Task: estimate the HSE06 hybrid DFT result for Cu on the Pt site (Cu_Pt) in HfPtNi₄ [F-43m] (1 in every 4 substituted).
Answer: substitutional energy 0.9 eV

Q: What does r2SCAN meta-GGA give for Nb on the vanadium site (Nb_V) in Ta₅VSn₂ [P-4m2] (1 in every 4 substituted)?
A: The substitutional energy is -0.4 eV.

Q: What does DFT (PBEsol) give for Se on the As site (Se_As) (site 1 of 2) in Al₃PAsSb [P3m1] (1 in every 8 substituted) (remark: doubtful)?
A: The substitutional energy is 0.2 eV.

Q: What does MACE-MPA-0 (machine-learned potential) give for P on the As site (P_As) in Ca₄NAsTe [Cmcm] (1 in every 4 substituted)?
A: The substitutional energy is 0.3 eV.

Q: What does DFT (PBEsol) give for K on the Sr site (K_Sr) in Sr₂PdGa₁₀ [I4/mmm] (1 in every 4 substituted) (remark: doubtful: it relaxed to a cell whose proportions differ from the given one's by over 8%)?
A: The substitutional energy is 1.5 eV.

Task: estimate the r2SCAN+D3(BJ)-ATM result for P on the N site (P_N) (site 2 of 2) in Sc₅MoN₆ [C2/m] (1 in every 18 substituted) (remark: doubtful: it includes the strain energy of another functional's geometry).
Answer: substitutional energy 3.6 eV

Q: What does SevenNet-l3i5+D3(BJ) (machine-learned potential) give for Lu on the Ti site (Lu_Ti) in TiS₃ [P2₁/m] (1 in every 8 substituted)?
A: The substitutional energy is -0.7 eV.

Task: estimate the r2SCAN+D3(BJ) result for I substituting for Te (site 2 of 5) in Pt4S3Te5 [P3m1] (1 in 20).
Answer: substitutional energy 0.7 eV

Task: estimate the SevenNet-0 (machine-learned potential) result for Ta on the Y site (Ta_Y) in YAP (YAlO₃) (1 in every 8 substituted).
Answer: substitutional energy 5.4 eV

Q: What does r2SCAN+SOC give for Nb substituting for Sc in ScZrRuIr [F-43m] (1 in 8)?
A: The substitutional energy is 1.7 eV.

Q: What does HSE06 hybrid DFT give for Rh on the Cd site (Rh_Cd) in chalcopyrite CdSnP₂ [I-42d] (1 in every 8 substituted) (remark: doubtful: it includes the strain energy of another functional's geometry)?
A: The substitutional energy is 0.7 eV.

Task: estimate the r2SCAN+rVV10 result for Ge on the As site (Ge_As) (site 1 of 6) in In₂Ga₅PAs₆ [Cm] (1 in every 18 substituted) (remark: doubtful).
Answer: substitutional energy 1.3 eV

Task: estimate the r2SCAN meta-GGA result for I on the S site (I_S) (site 4 of 4) in Cd₅ZnS₆ [R3] (1 in every 12 substituted).
Answer: substitutional energy 1.7 eV

Task: estimate the HSE06 hybrid DFT result for Te on the Se site (Te_Se) (next to 4 Sr and 2 Y) in Sr₄YSe₅ [I4/m] (1 in every 15 substituted).
Answer: substitutional energy 0.8 eV

Task: estimate the DFT (PBEsol) result for Cr on the Mn site (Cr_Mn) in Ag₄Mn₃Te₈ [R-3m] (1 in every 6 substituted).
Answer: substitutional energy -0.1 eV

Q: What does DFT (PBEsol) give for Sr on the Mg site (Sr_Mg) in MgCo₂P₂ [I4/mmm] (1 in every 5 substituted)?
A: The substitutional energy is -0.2 eV.

Q: What does MACE-MPA-0 (machine-learned potential) give for Zr on the Ta site (Zr_Ta) in LiBa₃Ta₂O₉ [P-3m1] (1 in every 6 substituted)?
A: The substitutional energy is 2.5 eV.

Q: What does DFT (PBEsol) give for Mn on the Si site (Mn_Si) (next to 2 Si and 6 Zr) in C49 ZrSi₂ (1 in every 36 substituted)?
A: The substitutional energy is 1.5 eV.

Q: What does DFT (PBEsol) give for Zr substituting for Ti (next to 7 Al and 7 Ti) in Ti3Al2 [R-3m] (1 in 21)?
A: The substitutional energy is 0.1 eV.

Q: What does r2SCAN meta-GGA give for Ta on the W site (Ta_W) in Rb₃NaW₂O₈ [P-3m1] (1 in every 6 substituted) (remark: doubtful: two programs disagree under PBEsol)?
A: The substitutional energy is 1.4 eV.

Task: estimate the DFT (PBEsol) result for In on the Nb site (In_Nb) in Heusler NbCo₂Al [Fm-3m] (1 in every 8 substituted).
Answer: substitutional energy 0.9 eV

Task: estimate the AM05 result for Sn on the Mg site (Sn_Mg) in rock-salt MgSe (1 in every 27 substituted) (remark: doubtful: it includes the strain energy of another functional's geometry).
Answer: substitutional energy 2.0 eV

Q: What does r2SCAN meta-GGA give for Si on the Pt site (Si_Pt) (site 2 of 2) in Ni3Ti-type TiPt₃ (1 in every 24 substituted)?
A: The substitutional energy is 0.7 eV.

Task: estimate the r2SCAN meta-GGA result for Zn substituting for Mg (site 3 of 3) in Mg5In [C2/m] (1 in 45).
Answer: substitutional energy 0.1 eV

Q: What does r2SCAN meta-GGA give for Zn substituting for Al in Ir7Al [Fm-3m] (1 in 4)?
A: The substitutional energy is 1.5 eV.

Task: estimate the SOGGA11 result for Mn on the Mo site (Mn_Mo) in TiMo₂ [Fd-3m] (1 in every 16 substituted).
Answer: substitutional energy -0.2 eV

Task: estimate the r2SCAN meta-GGA result for Sn substituting for Al in MoPd6Al [P4/mmm] (1 in 4) (remark: doubtful: it includes the strain energy of another functional's geometry).
Answer: substitutional energy 0.8 eV

Q: What does DFT (PBEsol) give for Ag on the Pb site (Ag_Pb) in PbHgSSe [P3m1] (1 in every 9 substituted)?
A: The substitutional energy is 1.4 eV.

Q: What does DFT (PBEsol) give for P on the Te site (P_Te) (site 1 of 2) in Sn₅Te₆ [C2/m] (1 in every 18 substituted)?
A: The substitutional energy is 0.8 eV.

Task: estimate the DFT (PBEsol) result for Cd on the Al site (Cd_Al) in CaF2-type PtAl₂ (1 in every 16 substituted).
Answer: substitutional energy 1.3 eV

Q: What does SevenNet-l3i5 (machine-learned potential) give for Ca on the Sr site (Ca_Sr) in Sr₂AuCu₃Sn₄ [C222] (1 in every 6 substituted)?
A: The substitutional energy is 0.2 eV.

Q: What does r2SCAN+rVV10 give for Sb on the W site (Sb_W) in NbW₃CN₃ [P-6m2] (1 in every 9 substituted)?
A: The substitutional energy is 4.7 eV.